Within DFT-HSE06, a Rh<sub>Si</sub> center in β-SiC (spin-polarized, total moment 1 μB at charge state 0 and 2 μB at charge state -1) (remark: such energies were too low in their lab check) is found to have a vertical photoionization energy for electron emission from charge state -1 of 0.34 eV and a photon energy of vertical emission on hole capture at charge -1, if radiative of 1.88 eV.

A Co<sub>Ti</sub> center in anatase TiO<sub>2</sub> (total magnetic moment 3 μB for q = +2 and 2 μB for q = +1, metastable configuration at q = +2) was studied in DD-r²SCAN (remark: the same atoms are lower as another defect; the host also self-traps holes; such values missed their lab check), where its E<sub>opt</sub> (vertical), hole photoionization to the valence band from charge +2 equals 1.85 eV.

An Au<sub>Ga</sub> center in β-Ga<sub>2</sub>O<sub>3</sub> (Ga site, CN = 6 (O), d<sub>avg</sub> = 2.00 Å, M = 0 μB (q = 0), 1 μB (q = -1)) was studied in HISS (remark: such values missed their lab check), where its vertical photoionization energy for electron emission from charge state -1 equals 3.10 eV.

Ba on Hf's site next to F on O's site in monoclinic HfO2 (space group P21/c) (on the O site with 3 Hf neighbours at a mean 2.08 Å, net spin 0 μB at charge +1 and 1 μB at charge 0) was studied in DD-r²SCAN (remark: one charge is never the lowest (negative U); the host also self-traps holes; such values missed their lab check), where its E<sub>opt</sub> (vertical), hole photoionization to the valence band from charge +1 equals 5.93 eV.

Within DFT-HSE06, an Au<sub>Zr</sub> center in monoclinic ZrO<sub>2</sub> (spin-polarized, total moment 1 μB at charge state 0 and 0 μB at charge state -1) (remark: one charge is never the lowest (negative U); the host also self-traps holes; such energies were too low in their lab check) is found to have an E<sub>opt</sub> (vertical), hole photoionization to the valence band from charge 0 of 2.60 eV.

Within DFT-HSE06, V<sub>Ga</sub>–F<sub>i</sub> in α-GaN (spin-polarized, total moment 0 μB at charge state -2 and 1 μB at charge state -3) (remark: a lower electronic state was found; one charge is never the lowest (negative U); such energies were too low in their lab check) is found to have a vertical photoionization energy for electron emission from charge state -3 of 2.68 eV and a photon energy of vertical emission on hole capture at charge -3, if radiative of 0.53 eV.

N<sub>i</sub>–O<sub>i</sub> in Si-I (spin-polarized, total moment 0 μB at charge state +1 and 1 μB at charge state 0) was studied in HISS (remark: one charge is never the lowest (negative U); such values missed their lab check), where its vertical photoionization energy for electron emission from charge state 0 equals 0.97 eV and its photon energy of vertical emission on hole capture at charge 0, if radiative equals 0.46 eV.

Within DFT-HSE06, a Tc<sub>In</sub> center in bixbyite In<sub>2</sub>O<sub>3</sub> (In site, CN = 6 (O), d<sub>avg</sub> = 2.19 Å, M = 1 μB (q = +3), 2 μB (q = +2)) (remark: the host also self-traps holes; such energies were too low in their lab check) is found to have an E<sub>opt</sub> (vertical), hole photoionization to the valence band from charge +3 of 1.84 eV.